Calculated properties

We ran r2SCAN+U+rVV10 shifted to the HSE06 gap on NH₄Co(HCO₂)Cl₂ (space group C2/c) and found that its n∞ is 1.68, its optical dielectric constant is 2.82, its n(589 nm) is 1.70, its Δn(λ → ∞) is 0.134, its birefringence at a wavelength of 589 nm is 0.142 and its Abbe coefficient is 44.

We ran r2SCAN shifted to the HSE06 gap on Au2Ga2Se3S (space group C2) and found that its n∞ is 2.76, its optical dielectric constant is 7.64, its n(589 nm) is 3.06, its Δn(λ → ∞) is 0.067, its birefringence at a wavelength of 589 nm is 0.081 and its threshold energy for direct absorption of 1 per micrometer is 2.46 eV.

When Co₂Sr₃O₅Cl₂ (space group Imm2) is calculated with r2SCAN+U shifted to the HSE06 gap, the n∞ is 2.11, the optical dielectric constant is 4.45, the n(589 nm) is 2.26, the Δn(λ → ∞) is 0.193, the birefringence at a wavelength of 589 nm is 0.303 and the Abbe coefficient is 7.0.

We ran r2SCAN+U shifted to the HSE06 gap on MnCoO₃ (space group C2/m) and found that its n∞ is 2.60, its optical dielectric constant is 6.74, its n(589 nm) is 3.09, its Δn(λ → ∞) is 0.150, its birefringence at a wavelength of 589 nm is 0.383 and its threshold energy for direct absorption of 1 per micrometer is 2.07 eV.

We ran r2SCAN+rVV10 shifted to the HSE06 gap on HoO₄N (space group Pcca) and found that its n∞ is 1.85, its optical dielectric constant is 3.42, its n(589 nm) is 1.88, its Δn(λ → ∞) is 0.146, its birefringence at a wavelength of 589 nm is 0.161 and its Abbe coefficient is 38.

When Li₂Fr₃F₅ (space group Fmm2) is calculated with r2SCAN shifted to the HSE06 gap+SOC, the n∞ is 1.57, the optical dielectric constant is 2.47, the n(589 nm) is 1.58, the Δn(λ → ∞) is 0.004, the birefringence at a wavelength of 589 nm is 0.004 and the Abbe coefficient is 69.

We ran r2SCAN shifted to the HSE06 gap on Ca₂Pb₃As₃O₁₂Cl (space group P6₃/m) and found that its n∞ is 1.96, its optical dielectric constant is 3.85, its n(589 nm) is 2.01, its Δn(λ → ∞) is 0.014, its birefringence at a wavelength of 589 nm is 0.016 and its Abbe coefficient is 30. In the lab, it shows a refractive index of 2.01 (hedyphane, single crystal, at 589 nm, along c, natural Sr-bearing sample) and a size of the birefringence of 0.01 (hedyphane, single crystal, at 589 nm).

We ran r2SCAN shifted to the HSE06 gap on SrGe₂O₅ (space group Cmce) and found that its n∞ is 1.86, its optical dielectric constant is 3.44, its n(589 nm) is 1.88, its Δn(λ → ∞) is 0.019, its birefringence at a wavelength of 589 nm is 0.020 and its Abbe coefficient is 49.